Computed values

Q: What does optB88-vdW//rev-vdW-DF2 give for the reaction CH3N(CH)CH3* + O* → CH3N(C)CH3* + OH* on Ru(0001) (remark: the same calculation in rev-vdW-DF2 missed its lab check)?
A: The energy barrier measured from the isolated adsorbed reactants is 1.34 eV.

Task: estimate the r2SCAN+rVV10//rev-vdW-DF2 result for the elementary step CH$_{2}$CC* + O* → CHCC* + OH* on Mo(111) (remark: the same calculation in rev-vdW-DF2 missed its lab check).
Answer: energy barrier measured from the isolated adsorbed reactants 1.30 eV